DFT results

Q: What does LAK + Boltzmann transport with a constant mean free path give for hexagonal cuprous phosphide (at the r2SCAN equilibrium geometry) (remark: the same calculation in r2SCAN missed its lab check)?
A: The apparent carrier density from the size of the mean Hall coefficient at 295 K is 0.104 ×10²² cm⁻³ and the Hall mobility at 295 K per nm of mean free path is 8.14 cm²/(V s).

Q: What does r²SCAN on r²SCAN+rVV10 geometries give for an N atom (in C6H18HfN3; bonded to 2 C and Hf) of the adsorbed product of the step Hf(NMe2)4 → Hf(NMe2)3* + NMe2* on bare W(110) slab (θ = 0.88 nm⁻²) (remark: the product may have lower forms; the hole is probably overscreened in this small cell; a charge-transfer final state, so the main line may lie higher)?
A: The Bader charge of N (with the core hole, counting its charge) is -1.19 e and the adsorbate's gain of Bader electrons with the core hole (which overstates the charge transfer) is 0.77.

Q: What does PBEsol ΔSCF on HSE06 geometries give for a Si atom (bonded to 3 O at 1.59 to 1.62 Å and 1 Cl at 2.14 Å; bonded to the added Cl; 0.3 Å into the amorphous SiO2 from the interface) at an O vacancy with added Cl (charge +1; 0.6 Å into the amorphous InGaZnO4 from the interface) in a stack of amorphous SiO2 on amorphous InGaZnO4 (remark: atoms' shifts narrowly missed their lab check; one small model of the interface; includes a wider rearrangement of the stack; the frozen core made Si's shifts 12% too large in test molecules)?
A: The core-level Si 2p binding-energy shift (relative to the mean line inside the amorphous SiO2 without the defect) is -0.01 eV, the initial-state part of the Si 2p shift (relative to the mean line inside the amorphous SiO2 without the defect) is 0.63 eV and the final-state (screening) part of the Si 2p shift (relative to the mean line inside the amorphous SiO2 without the defect) is -0.64 eV.

Q: What does r2SCAN meta-GGA give for an O atom (bonded to 3 Ga at 1.89 to 1.92 Å) in amorphous InGaZnO4 of low density (5.53 g/cm³) (defect-free, quenched sample 4) (remark: such values missed their lab check; a learned potential made the glass)?
A: The quadrupole coupling C_Q of ¹⁷O is 5.44 MHz and the field-gradient asymmetry η is 0.22.

Q: What does ωB97M(2)//PBE0-D3(BJ) give for the gas-phase reaction In(OMe)3 → In(OMe)2 + OMe (remark: not checked against measurements)?
A: The bond dissociation enthalpy at 298 K is 282.4 kJ/mol.

Q: What does GGA-PBEsol give for Ag(C) in 4H-silicon carbide in P6_3mc, hexagonal (4H host, defect with net charge +3 on the hexagonal carbon lattice site) (remark: from a small supercell, whose images affect the defect strongly)?
A: The distance from Ag to Si (the 4 nearest Si) is 2.31 Å and the stretching force constant between Ag and Si (the 4 nearest Si) is 10.2 eV/Å².

Task: estimate the GGA-PBEsol result for Al-site Cl at the commensurate RuAl(110)/TiN(111) heterointerface, N-terminated on the TiN side (interfacial solute density of one atom per 1.64 nm², 13:21 surface cells in coincidence at 11.3°, TiN side strained by 1.7% and -1.2%) (remark: not checked against measurements; an idealized interface, with no sites tried inside the TiN).
Answer: segregation energy from a substitutional site in bulk RuAl (negative if bound) (most stable site) -1.09 eV

Q: What does DFT-LDA give for SrTiO3 (perovskite, 4 f.u. cell, 1 Hf in place of Ti) (film orientation: (110), biaxial strain: 0%, space group: P1, axes: pseudocubic with a ≤ b, single domain, temperature: 0 K, fixed strain) (remark: the same calculation in r2SCAN+rVV10 missed its lab check; a very soft mode makes the permittivity uncertain normal to the film; for one orientation of the dopants; the cell is polar, so this may be a frozen ferroelectric's response; omits the quantum motion that keeps real SrTiO3 non-polar)?
A: The lowest principal static permittivity is 71.0, the middle principal static permittivity is 151 and the highest principal static permittivity is 165.

Task: estimate the r2SCAN meta-GGA result for an interstitial O atom in a stack of amorphous Al2O3 between two W(110) electrodes, with 6.2 excess O atoms per nm² (8.6 Å from the electrode surface plane at interface 1, inside amorphous Al2O3, 8.8×10¹³ cm⁻²) (remark: one site in one model; includes a wider rearrangement of the stack; a lone defect's would differ; only one void was searched; not checked against measurements).
Answer: formation energy at the electrode's Fermi level (against O2 molecules) -3.83 eV

Task: estimate the ωB97M-V//r²SCAN+rVV10 result for atomic O adsorbed on bare GaN(10-10) (coverage 1.01 per nm²) (remark: not checked against measurements).
Answer: adsorption energy (negative if bound) -3.19 eV and adsorption energy (against half a free O2 molecule) -0.51 eV

Task: estimate the PBE0-D3(BJ) on r²SCAN+rVV10 geometries result for one Ar atom in Si2N2O (amorphous) (most stable location in one simulation box, center-to-nearest-atom distance in undisturbed glass: 2.42 Å, shortest contact: Ar···O 2.61 Å) (remark: not checked against measurements; a learned potential made the glass).
Answer: solution energy (from the free gas, negative if bound) 0.84 eV

Task: estimate the LAK on r²SCAN geometries result for a Zn atom (bonded to 4 O at 1.92 to 2.18 Å) in amorphous multicomponent oxide with In, Ga and Zn cations in a mole ratio of 1:3:2 (pristine, quenched model 4) (remark: such values missed their lab check; a learned potential made the glass).
Answer: quadrupole coupling C_Q of ⁶⁷Zn 35.1 MHz

Task: estimate the ωB97M-V/SMD//B3LYP-D4 with 12 explicit outer waters and a learned potential's vibrations result for the aqueous conversion of [Pb(C4H4O6)(H2O)2] (square pyramidal, singlet, ligand bound by 1 alcohol OH and 2 carboxyl O, protonated at alcohol O and coordinated alcohol O) to [Pb(C4H4O6)(H2O)4] (square pyramidal, singlet, ligand bound by 1 carboxyl O, protonated at alcohol O ×2) (balanced by liquid water; ligand, in any protonation state: L-tartrate) (remark: not checked against measurements; unsure by about 10 kJ/mol).
Answer: standard Gibbs energy change at 25 °C 20.0 kJ/mol

Task: estimate the RPBE result for atomic S adsorbed on bare Rh(111) (coverage 1.01 per nm²) (remark: the same calculation in r2SCAN+rVV10 missed its lab check).
Answer: adsorption energy (negative if bound) -5.01 eV

Task: estimate the B2GP-PLYP-D3(BJ)//ωB97X-D3(BJ) result for the gas-phase dissociative electron attachment e⁻ + SiH(OMe)3 → SiH(OMe)2 + OCH3⁻ (remark: not checked against measurements).
Answer: thermochemical threshold energy at 0 K 3.69 eV

Q: What does PBE0-D3(BJ)//ωB97X-D3(BJ) give for gaseous InMe(NH3) (name: ammine(methyl)indium) (remark: not checked against measurements; the ion is at best metastable)?
A: The anion vertical detachment energy (the anion is in loosely held pieces) is 0.31 eV.

Task: estimate the PBEsol ΔSCF on r²SCAN+rVV10 geometries result for a surface Hf atom (bonded to 6 O; 2.1 Å below the adsorbate-free surface's top heavy atom) beside the adsorbed product of the step O-H* + (O)2Hf(NMe2)2* → (O)3Hf(NMe2)* + HNMe2 (earlier: Hf(NMe2)4 binds at O-H and loses NMe2 as HNMe2, then the grafted group loses NMe2 as HNMe2 to another O-H) on hydroxylated monoclinic HfO2(-111), with 2.3 terminal OH and 2.3 bridging OH per nm² (coverage 0.76 per nm²) (remark: its lab check passed, but had no case like this; the product may have lower forms; less sure for a transition metal in a compound).
Answer: core-level Hf 4f7/2 binding-energy shift (relative to the substrate's own line) -0.03 eV

Q: What does one-shot HSE06 on r²SCAN+rVV10 orbitals and geometries give for a slab model of the orthorhombic Pca21 Hf0.5Zr0.5O2 (111) surface (free-standing, 3 cation layers) (c-axis polarization, alternating hafnium and zirconium planes, uptake of 4 H2O per face, negative face gaining 1 H⁺ from the positive face, both per 45 Å² cell) (remark: not checked against measurements; some molecules are loosely bound and turn easily; sensitive to the arrangement of H)?
A: The change in ionisation energy from the bare film (from the bulk band edge, mean of both faces) is -1.57 eV.

Q: What does r²SCAN+rVV10 give for a bilayer of H-MoSTe (S-Mo-Te from the bottom) on MoSe2 with its upper layer shifted 5/12 of the cell's long diagonal from AbA AbA stacking (sites lettered from the bottom, anions in capitals, strained to a common lattice, AbA BcB is at 1/3) (remark: not checked against measurements)?
A: The energy relative to AbA BcB stacking is 10.88 meV per unit cell, the interlayer spacing between the facing atomic planes is 3.166 Å and the electrostatic potential step (vacuum above minus below) is 1395.8 mV.

Task: estimate the RPBE on rescaled rev-vdW-DF2 geometries result for O substituting for one Si atom at a depth of 1.4 Å in Si-terminated RhSi(011) (MnP structure) (indexed with b < a < c, O off-site after relaxation) (remark: the same calculation in rev-vdW-DF2 missed its lab check on pure metals).
Answer: substitution energy (O taken from gaseous H2O minus H2, Si returned to solid Si) 3.00 eV and segregation energy (from the like site 4.2 Å deep, negative if this site is favored) -1.10 eV

Task: estimate the B3LYP-D4/C-PCM result for IM2 along the aqueous-phase pathway for Si–N bond breaking by the OH⁻ anion in the Si(NHSiH3)F2-NHSiH3 cluster model of silicon nitride (3 further explicit waters, etchant at 1 mol/L, associative path; at this point: adduct).
Answer: Si-N distance (bond to the leaving group) 2.020 Å, Si-O distance (new bond) 1.637 Å and angle between the new bond and the bond to the leaving group 92 degrees

Q: What does r²SCAN+rVV10 with PBEsol's Born charges and ε∞ give for Zr-substituted Ruddlesden-Popper Sr2TiO4 (1 Zr on Ti sites per 4 f.u.) (stress-free, space group P4/m, the ideal Ruddlesden-Popper cell's axes a ≤ b, single domain at 0 K and fixed strain) (remark: this method missed its lab check)?
A: The mean static permittivity is 64.8, the static permittivity along a is 87.9, the static permittivity along b is 87.9 and the static permittivity along c is 18.6.

Q: What does ωB97M-V//ωB97X-D3(BJ) give for the gas-phase dissociative electron attachment e⁻ + TaPhF4 → TaPhF3⁻ + F (remark: not checked against measurements)?
A: The thermochemical threshold energy at 0 K is 4.68 eV.

Q: What does r²SCAN+rVV10 give for the etch step *Zr + *OH + HCl(g) + H2O(g) → *Zr-Cl + H2O(g) + H2O(g) (HCl turning OH into H2O, with H2O as the proton's relay) on hydroxylated monoclinic ZrO2(-111), with 4.5 bridging OH per nm² (1.33 nm² surface cell) (remark: not checked against measurements; a better way to the gas may need less)?
A: The desorption energy of both gaseous products is 2.42 eV.

Q: What does ωB97M-V//ωB97X-D3(BJ) give for gaseous CoOF (name: fluorooxocobalt)?
A: The change in the anion's energy on relaxing from the neutral's geometry is -0.04 eV.

Task: estimate the HSE06 hybrid DFT result for Au(Si) in alpha-quartz silicon dioxide (charge -2, spin 1/2, about C1 symmetry, nucleus: O with 1 Si at 1.57 Å and 1 Au at 1.97 Å, 1.97 Å from the atom with the most spin, the higher in isotropic coupling's size of 2 such).
Answer: principal ¹⁷O hyperfine value (smallest in size) -5.75 MHz, principal ¹⁷O hyperfine value (middle in size) -6.31 MHz, principal ¹⁷O hyperfine value (largest in size) -33.4 MHz and core-polarization part of the isotropic ¹⁷O hyperfine coupling 6.42 MHz

Task: estimate the harmonic transition-state theory on r²SCAN+rVV10//rev-vdW-DF2 result for the bond-breaking step MoO2Cl2* → MoO2Cl* + Cl* on hydrogen-precovered molybdenum (110), 10.7 H nm⁻² (surface cell area 1.12 nm²) (remark: the same calculation in rev-vdW-DF2 missed its lab check on clean surfaces' barriers; may be too fast, as any rise to the separated fragments isn't counted).
Answer: log10 of the reaction probability per collision from the gas (300 °C, if the layer doesn't block it) 0.0

Task: estimate the DFT-LDA result for HfO2 with tantalum on 12.5% of its cation sites and charge-compensating vacancies on 3.12% of its cation sites, in the polar orthorhombic Pca2_1 phase (cell and ions relaxed to zero stress, single Hf27Ta4O64 SQS cell, single-domain state, 1 along the long axis, 3 along P measured from the fluorite phase) (remark: not checked against measurements).
Answer: piezoelectric constant d33 -3.1 pm/V, piezoelectric constant d31 -1.7 pm/V, piezoelectric constant d32 -2.7 pm/V, piezoelectric constant d15 -1.2 pm/V, piezoelectric constant d24 6.4 pm/V and piezoelectric constant d33,f of a clamped film (along c) -4.62 pm/V

Task: estimate the LC-ωPBE-D3(BJ)/SMD//B3LYP-D4 with no outer waters result for the aqueous conversion of [TiO(C2H3O2)(H2O)4]⁺ (distorted pentagonal bipyramidal, singlet, ligand bound by 2 carboxyl O) to [Ti(C2H3O2)(OH)2(H2O)2]⁺ (octahedral, singlet, ligand bound by 2 carboxyl O) (balanced by liquid water; ligand, in any protonation state: acetate) (remark: not checked against measurements).
Answer: standard Gibbs energy change at 25 °C 1.3 kJ/mol

Q: What does PBE0-D3(BJ)//ωB97X-D3(BJ) give for the gas-phase dissociation MoO2Cl2(NHMe2) → MoO2Cl(NHMe2) + Cl (remark: not checked against measurements)?
A: The bond dissociation energy at 0 K is 3.34 eV.

Task: estimate the ωB97X-D3(BJ) result for gaseous HfCl4(C2H4)⁺ (doublet, in loosely held pieces, cation of: tetrachloro(ethylene)hafnium) (remark: DFT may falsely share the charge between the ion's pieces).
Answer: Hirshfeld charge on the Hf atom 0.72 e, least positive Hirshfeld charge on one Cl atom -0.12 e, most positive Hirshfeld charge on one Cl atom 0.01 e, Hirshfeld spin population on the Hf atom 0.02, lowest Hirshfeld spin population on one Cl atom 0.00 and highest Hirshfeld spin population on one Cl atom 0.23

Q: What does LAK give for HfWSi in Pnma (r2SCAN structure, axes b < a < c)?
A: The ballistic conductance per area (across the (111) plane) is 0.320 ×10¹⁵ S/m².